{"compound": "PCl3 adsorbed on Ru(0001), with a full layer of H in fcc hollows", "system": "coverage 0.99 per nm², intact", "method": "r2SCAN+rVV10", "shortest bond from adsorbate P to surface Ru [Å]": 2.23, "largest change in P-Cl bond length on adsorption [Å]": -0.015}